Calculated properties

* N diffusion along the coincidence interface of Ir(111) with two sheets of graphene, near-coincidence match of 13:16 surface cells, in-plane rotation 13.9°, misfit accommodated by straining graphene -0.5% and -0.5%: RPBE+D4 (remark: the same calculation in r2SCAN missed its lab check; an idealized interface) energy of substitutional N relative to the lowest-energy N configuration there 1.78 eV, excess energy of N on an interstitial site over the most favorable N configuration there 0.00 eV
* amorphous 10:1:1 indium-gallium-zinc oxide, In atom (bonded to 6 O; 3.72 Å from the defect) at an O vacancy with one H 2.6 Å away (charge -1; as H on metal; the missing O was bonded to 3 In; the metals nearest to the vacant site are In at 1.9 Å, In at 2.2 Å, In at 2.3 Å, In at 2.9 Å and Zn at 3.2 Å): LAK on r²SCAN geometries (remark: such values missed their lab check, which had only other elements; a learned potential made the glass; it may ionize in a larger cell; metals trap two of the electrons, and in HSE06 such forms are almost never as stable as charge +1) C_Q(¹¹⁵In) 241 MHz
* gaseous AlBr2I, name: dibromoiodoaluminium: binary-encounter-Bethe (BEB) theory on G0W0 levels//ωB97X-D3(BJ) (remark: this method missed its lab check) peak total electron-impact ionisation cross-section 16.4 Å²
* TaN (space group P-6m2), free-standing 2.94 nm thick (11-20) film, 20 atomic layers: PBEsol on rescaled r²SCAN geometries largest local magnetic moment on any atom 0.25 μB, min. on-site moment μ_min (negative if antiparallel to μ_max) 0.00 μB, signed sum of atomic magnetic moments in the 40-atom cell 0.64 μB
* pyridine adsorbed on bare rutile GeO2(110), molecular adsorption, coverage 0.93 nm⁻²: rev-vdW-DF2//r²SCAN+rVV10 (remark: depends on the slab's thickness) binding energy to the surface (negative if bound) -1.74 eV
* adsorbate-free W(110), band of the Mo-Cl stretch of Cl bonded to Mo and W (mixed with the Mo-Cl stretch of Cl bonded to Mo and two W; one mode per cell) at the reacting site before the step MoCl3* → MoCl2* + Cl* (earlier: MoCl5 dissociates at its bond to Cl, then the fragment gives Cl to the face), 1.1 nm² per periodic cell: r²SCAN+rVV10 (remark: such values missed their lab check in r2SCAN+rVV10; one Cl had left the Mo atom beforehand, which the equation doesn't show) band position (harmonic approximation) 308 cm⁻¹
* rutile TiO2 (space group P42/mnm), Tc on Ti's site, net spin 1 μB at charge +2 and 2 μB at charge +1: DD-r²SCAN (remark: depends on the cell's size) (2+/+) CTL above the VBM 1.38 eV, (2+/+) CTL below the CBM 2.09 eV
* Al7BN8 (space group No. 8), substitutional Fe impurity at the B site, chemically ordered alloy, elemental reservoirs (Δμ_i = 0 for all species): HSE06 (remark: a hybrid suits this metal reservoir poorly; not checked against measurements) defect formation energy at mid-gap 0.09 eV, lowest-formation-energy charge state at midgap 0.00 e, defect formation energy at the valence band maximum (q = +1) -0.06 eV, defect formation energy at the valence band maximum (q = 0) 0.09 eV, defect formation energy at the valence band maximum (q = -1) 2.88 eV, defect formation energy at the valence band maximum (q = -3) 12.66 eV
* bare monoclinic ZrO2(-111), N atom (bonded to 2 C and Hf) of intact adsorbed HfCp(NMe2)3, coverage 0.75 per nm²: r²SCAN ΔSCF on r²SCAN+rVV10 geometries (remark: not checked against measurements) N 1s CLS referenced to N bonded to 2 C and Hf in free CpHf(NMe2)3, average of 3 like atoms -0.38 eV, initial-state effect on the N 1s CLBE shift, referenced to N bonded to 2 C and Hf in HfCp(NMe2)3 vapor, mean over 3 such atoms 0.74 eV, relaxation contribution to the N 1s BE shift relative to N bonded to 2 C and Hf in the free HfCp(NMe2)3 molecule, a mean over 3 such atoms -1.12 eV
* bare tetragonal SrTiO3(001), TiO2-ended, ordered monolayer of the thiol C10H5F17S (R-SH → RS* + H*, R = 1H,1H,2H,2H-perfluorodecyl, H* on a surface anion), 3.3 molecules/nm², 1 per cell: optB88-vdW on rev-vdW-DF2 geometries (remark: this kind of calculation missed its lab check; such changes were mostly too negative) WF shift vs. uncoated substrate (flat-band vacuum-level step) 1.19 eV
* surface reaction CoH(PF3)4(ads) → Co(PF3)4(ads) + H(ads) on Co/Si-terminated CoSi(100) initially covered with N(CH3)2 at 2.6 per nm², slab cell with a surface area of 1.56 nm²: rev-vdW-DF2 (remark: this method missed its lab check on clean surfaces' barriers) apparent activation energy relative to the gas-phase reactant -0.12 eV
* α-cristobalite SiO2(101) with 4.9 single silanols per nm², band of the skeletal bend at Mo bonded to three N and O (mixed with the Mo-N stretch of N bonded to C and Mo; skeletal bend at C bonded to three C and N; the higher in wavenumber of 2 such; one mode per cell) at the reacting site after the step O-H* + Mo(NtBu)2(NMe2)2 → O-Mo(NtBu)2(NMe2)* + HNMe2, 1.6 nm² cell: PBEsol (remark: not checked against measurements; the product may have lower forms) out-of-plane IR intensity per cell 1.1 km/mol